Simulation summary

We ran r2SCAN+rVV10 on an MFM capacitor at V = 0 (film: Pca21 Hf0.5Zr0.5O2 (001), both electrodes: Mo (110)) (8 cation planes thick, ordered alloy, bcc Mo strained to fit the film, abrupt single-domain model, polarization counted from cubic fluorite, with 1/2 O added for each outermost cation at its top interface, polarized toward the top interface, at the interface that the polarization points away from) (remark: not checked against measurements) and found that its interfacial O–Mo contact density (O in the film, Mo in the electrode) is 18.9 per nm², its shortest distance from a film oxygen atom to an electrode molybdenum atom is 2.07 angstrom, its avg. contact length, film O to electrode Mo is 2.19 angstrom, its interfacial Hf–Mo contact density (Hf in the film, Mo in the electrode) is 12.6 per nm², its shortest distance from a film hafnium atom to an electrode molybdenum atom is 2.95 angstrom and its avg. contact length, film Hf to electrode Mo is 3.41 angstrom.